DFT results

When the reaction N-[C4H8O]* + Mo(NtBu)2(NMe2)2 → N-Mo(NtBu)2(NMe2)* + [C4H8O]NMe2* (Mo(NtBu)2(NMe2)2 = bis(tert-butylimido)bis(dimethylamido)molybdenum) at a full inhibitor layer of butanal (bound by butanal → C4H8O*; 0.9 per nm²) on amorphous Si₃N₄ with surface densities of 4.3 NH₂ and 4.3 NH per nm² (at a gas pressure of 10 Pa, in a 1.16 nm² simulation cell) is calculated with transition-state theory on ωB97M-V//r2SCAN+rVV10 (remark: not checked against measurements; crowded by its periodic images; from a constrained structure, not a true saddle; its edge-sharing tetrahedra may be unusually reactive; one patch of a glass that a learned potential made; the slab has a lower form; with estimated vibrations), the log10 of the rate constant of the reaction from the adsorbed state in s⁻¹ (250 °C) is -41.5.
We ran transition-state theory on HSE06-D3(BJ)//r2SCAN+rVV10 on the reaction [C2H5S]* + MoO2Cl2 → Cl* + [C2H5S]MoO2Cl at a full inhibitor layer of ethanethiol (bound by EtSH + OH* → C2H5S* + H2O; 4.5 per nm²), less one molecule per cell, on amorphous Al₂O₃ film surface with an areal OH density of 7.2/nm² (at a gas pressure of 10 Pa, in a 1.11 nm² simulation cell) (remark: not checked against measurements; one patch of a glass that a learned potential made; the slab has a lower form; with estimated vibrations) and found that its log10 of the rate constant of the reaction from the adsorbed state in s⁻¹ (400 °C) is 7.1.
We ran transition-state theory on HSE06-D3(BJ)//r2SCAN+rVV10 on the reaction O-H* + Ru(EtCp)2 → O-Ru(EtCp)* + EtCpH (Ru(EtCp)2 = bis(ethylcyclopentadienyl)ruthenium) at a full inhibitor layer of ethanol (bound by EtOH + OH* → C2H5O* + H2O; 5.9 per nm²) on amorphous HfO₂ film surface with an areal OH density of 6.7/nm² (at a gas pressure of 10 Pa, in a 1.19 nm² simulation cell) (remark: not checked against measurements; from a constrained structure, not a true saddle; one patch of a glass that a learned potential made; with estimated vibrations) and found that its log10 of the rate constant of the reaction from the adsorbed state in s⁻¹ (250 °C) is -56.9.
We ran transition-state theory on rev-vdW-DF2//r2SCAN+rVV10 on the reaction O-H* + RuO4 → O* and (RuO4·H)* on amorphous WO3 with 4.1 OH per nm² (a model of tungsten's native oxide) (1.46 nm² cell, gas at 10 Pa) (remark: this method missed its lab check on sticking probabilities; one patch of a glass that a learned potential made; with estimated vibrations) and found that its log10 of the rate constant of the reaction from the adsorbed state in s⁻¹ (250 °C) is 0.2.